Calculated properties

5.7 HF/nm² adsorbed on hydroxylated monoclinic HfO2(001) with an initial bridging-OH coverage of 7.6 nm⁻², lateral cell area of 1.05 nm²
functional: r²SCAN+rVV10
remark: a rebuilt layer, which a real surface needn't reach
shift of the vacuum level from the unmodified surface (against the potential deep in the slab): -0.28 eV

Si_Al in CoAl(110) (Al/Co-terminated, site depth 4.1 Å)
functional: r²SCAN+rVV10 on rescaled rev-vdW-DF2 geometries
remark: the same calculation in rev-vdW-DF2 missed its lab check on pure metals; the slab may have a lower magnetic state
substitution energy (Si taken from solid Si, Al returned to solid Al): -0.05 eV

GaF3(01-12), fivefold site, top Ga atom (originally bonded to 5 F) carrying 2 acac (the surface has 2 F fewer), lateral cell area of 2.01 nm²
functional: r²SCAN+rVV10
remark: a state may be metastable
Bader charge of the Ga atom: 2.21 e
total Bader charge of the ligands: -1.18 e
outward displacement of the Ga atom: 0.35 Å
length of the Ga atom's shortest bond to the surface: 1.87 Å
number of the Ga atom's remaining bonds to the surface: 4

amorphous In-Zn-O with In:Zn = 1:3, Zn atom (bonded to 5 O at 1.97 to 2.29 Å), non-defective cell, melt-quench realization 2
functional: HSE06 on r²SCAN geometries
remark: such values missed their lab check; a learned potential made the glass; the sign means little, as η is near 1
quadrupole coupling C_Q of ⁶⁷Zn: 29.0 MHz

Ru(0001) (clean surface), reaction MoO2Cl2 → MoOCl* + O* + Cl* (in which further bonds part too), lateral cell area: 1.01 nm²
functional: r²SCAN+rVV10
remark: this method missed its lab check on barriers; a higher saddle may lie on the way; the saddle may be that of another motion
transition-state energy (relative to the separated reactants): -3.06 eV

the gas-phase dissociative ionization e⁻ + SiH2(OMe) → SiH2⁺ + OCH3 + 2 e⁻
functional: ωB97M-V//ωB97X-D3(BJ)
remark: not checked against measurements
thermochemical threshold energy at 0 K: 12.60 eV

monoclinic (P21/c) HfO2 with Sc on 6.25% of the cation sites and W on 3.12% of the cation sites, stress-free, one quasi-random Hf29Sc2WO64 cell
functional: r²SCAN+rVV10
remark: not checked against measurements
Hill bulk modulus: 186 GPa
Hill shear modulus: 102 GPa

gaseous SiH2(thf), name: dihydrido(tetrahydrofuran)silicon
functional: PBE0-D3(BJ)//ωB97X-D3(BJ)
remark: not checked against measurements
vertical ionization energy: 7.23 eV
adiabatic ionization energy: 6.46 eV
adiabatic electron affinity (the anion is in loosely held pieces): 0.55 eV
anion vertical detachment energy (the anion is in loosely held pieces): 1.49 eV

ZrO2 in the tetragonal P42/nmc phase, on a (101) polar-phase template at +3% epitaxial strain, each phase in its own minimum-energy orientation
functional: r2SCAN
remark: not checked against measurements; the tetragonal cell is distorted, and is tetragonal only on average
mean optical permittivity: 4.97

gaseous RhH, name: rhodium monohydride
functional: ωB97X-D3(BJ)
Hirshfeld charge on the Rh atom: 0.14 e
Hirshfeld charge on the H atom: -0.14 e
Hirshfeld spin population on the Rh atom: 1.96
Hirshfeld spin population on the H atom: 0.04

the reaction Ti(NH)I2* → Ti(HI)NI* on N/Ti-terminated TiN(100)
functional: harmonic transition-state theory on optB88-vdW//rev-vdW-DF2
remark: the same calculation in rev-vdW-DF2 missed its lab check on barriers
log10 of the forward rate constant in s⁻¹ (200 °C): -15.5
log10 of the forward rate constant in s⁻¹ (300 °C): -10.5
log10 of the forward rate constant in s⁻¹ (400 °C): -6.9
log10 of the backward rate constant in s⁻¹ (300 °C): 10.7

alpha-aluminum oxide [R-3c, rhombohedral], Cu at an interstitial site, charge +3, spin 1, about S6 symmetry, nucleus: Cu with 6 O at 1.92 Å, part of the defect and with the most spin
functional: HSE06
net spin on the atom (in its Voronoi cell): 1.001 electrons
net s spin on the atom (in its PAW sphere): -0.011 electrons
net p spin on the atom (in its PAW sphere): -0.019 electrons
net d spin on the atom (in its PAW sphere): 1.030 electrons

the gas-phase dissociative ionization e⁻ + GaMe(OH2) → Ga(OH2)⁺ + CH3 + 2 e⁻
functional: ωB97M-V//ωB97X-D3(BJ)
remark: not checked against measurements
thermochemical threshold energy at 0 K: 7.75 eV

boron nitride [F-43m, cubic], Ca replacing B at the coherent twin interface with (111) twin plane, ortho-twin, in the -1 charge state
functional: PBEsol on r²SCAN geometries
remark: not checked against measurements
segregation energy (on the site nearest the fault plane, negative if bound, from the side of the polar fault on which the guest's energy is lower): -0.111 eV
segregation energy (on the lowest site near the fault, negative if bound, from the side of the polar fault on which the guest's energy is lower): -0.750 eV

clean W(110) vs. a-Si3N4 bearing 4.3 NH2/nm² and 4.3 NH/nm², initial uptake of HfI4 after the inhibitor butanal (100 Pa; a layer with a one-molecule gap in each cell wherever it stays), precursor gas at 10 Pa
functional: transition-state theory on r²SCAN+rVV10 (no better than guessing on published processes)
remark: this method missed its lab check on sticking probabilities; first steps on ideal surfaces, not a film's selectivity; one patch of a glass that a learned potential made; the slab has a lower form; this approach missed its lab check on selectivity; uptake on Si3N4 may be too high; uptake on W(110) may be too low
log10 of the uptake rate on W(110) over that on Si3N4 (150 °C): 0.0

borophosphosilicate glass (Si28B6P4O75, B:P:Si = 3:2:14), one HF molecule, most stable site in a single supercell, center 2.1 Å from the nearest unperturbed host atom, shortest guest–host distance d(H–O) = 1.39 Å, static
functional: r²SCAN+rVV10
remark: the glass is a bond-switching model; for the intact gas, which may also react with the glass
harmonic wavenumber of the guest with the glass held still (highest mode): 2650 cm-1
harmonic wavenumber of the guest with the glass held still (2nd highest mode): 990 cm-1
harmonic wavenumber of the guest with the glass held still (3rd highest mode): 950 cm-1
harmonic wavenumber of the guest with the glass held still (4th highest mode): 340 cm-1
harmonic wavenumber of the guest with the glass held still (5th highest mode): 190 cm-1
harmonic wavenumber of the guest with the glass held still (6th highest mode): 170 cm-1